- InAl3As4 (space group P-43m, No. 215), phosphorus atom occupying an aluminum lattice site, ordered alloy: HSE06 (2+/+) charge transition level above the VBM 0.83 eV, (2+/+) charge transition level below the CBM 1.32 eV, (+/0) charge transition level above the VBM 1.16 eV, (+/0) charge transition level below the CBM 0.99 eV, (0/-) charge transition level above the VBM 1.69 eV, (0/-) charge transition level below the CBM 0.46 eV
- amorphous GeSe, reaction Ge-Ge + CH3OH → Ge-OCH3 + H-Ge of one molecule with one Ge-Ge bond, at one 2.55 Å bond picked for a low transition state, with the attacked Ge bonded to 1 Se and 3 Ge, and the leaving Ge to 3 Se and 1 Ge at angles of 110°, 110° and 127° to the bond, at the transition state: r2SCAN+rVV10 (remark: a learned potential made the glass; other bonds change too; the highest of 2 saddles; a higher saddle may lie on the way) magnitude of the imaginary frequency with all other glass atoms fixed 432 cm^-1, Ge···Ge separation between the attacked centre and the departing atom 3.99 angstrom, interatomic distance from the attacked Ge center to the O of the reacting molecule 1.88 angstrom, separation of the migrating hydrogen from the molecule-derived oxygen 1.37 angstrom, distance between the leaving-group germanium and the transferring hydrogen 1.63 angstrom
- Mo(110) (clean), band of the Mo-O stretch of O bonded to C and three Mo (mixed with the skeletal bend at Mo bonded to 10 Mo and O; the lower in wavenumber of 2 such; one mode per cell) at the reacting site before the step OMe* + H* → MeOH (earlier: MeOH dissociates at a bond to H), in-plane cell area of 1.1 nm²: rev-vdW-DF2 ⟨d⟩ of the stretching bonds 2.223 angstrom
- gas-phase ion-pair formation e⁻ + Sc(NMe2)2(OH) → Sc(NMe2)2⁺ + OH⁻ + e⁻: PBE0-D3(BJ)//ωB97X-D3(BJ) (remark: not checked against measurements) thermodynamic threshold (T = 0 K) 9.08 eV
- SiH3N(CH3)2 adsorbed on the I-precovered Si-terminated C54-TiSi2(111) surface (5.9 I/nm²), in-plane cell area 1.36 nm²: rev-vdW-DF2 (remark: this method missed its lab check on clean surfaces; an adsorbed state may be short-lived; the layer has a lower arrangement that the search missed) energy of adsorption (negative = exothermic) -0.49 eV
- HfZrO4 (hafnium zirconate) (space group Pc, No. 7), complex of a gallium atom occupying a hafnium lattice site and an yttrium atom occupying a zirconium lattice site, polar orthorhombic phase, Hf and Zr in alternate (001) planes, charge -1, spin 1/2, about C1 symmetry, nucleus: O with 2 Hf at 2.03 to 2.23 Å and 1 Zr at 2.18 Å, 2.51 Å from the atom with the most spin: HSE06 (remark: this charge is never the stable one) isotropic ¹⁷O hyperfine constant A_iso -21.4 MHz, anisotropic part b of the ¹⁷O hyperfine interaction (A∥ = a_iso + 2b) -18.9 MHz, ∫(ρ↑ − ρ↓) dV over the atom's Voronoi cell 0.109 electrons, s-orbital spin population in the atom's PAW sphere 0.003 electrons, site-projected net spin of p character (PAW sphere) 0.098 electrons
- gas-phase dissociative ionization e⁻ + CoCp(py) → Co(py) + Cp⁺ + 2 e⁻, py: pyridine: B2GP-PLYP-D3(BJ)//ωB97X-D3(BJ) (remark: not checked against measurements) thermodynamic threshold (T = 0 K) 12.21 eV
- Langmuir–Hinshelwood step Ru(CO)5* + O* → Ru(CO)4* + CO2* on the (0001) surface of Ru precovered with 10.1 O per nm², in-plane cell area 1.59 nm²: harmonic transition-state theory on rev-vdW-DF2 (remark: this method missed its lab check on clean surfaces' barriers; an adsorbed state may be short-lived; the path may rise further; only an estimate, as no saddle converged; may be too fast, as any rise to the separated fragments isn't counted) log10(k_f/s⁻¹) at 200 °C, per site at unit coverages -6.7, log10(k_f/s⁻¹) at 300 °C, per site at unit coverages -3.2, log10(k_f/s⁻¹) at 400 °C, per site at unit coverages -0.8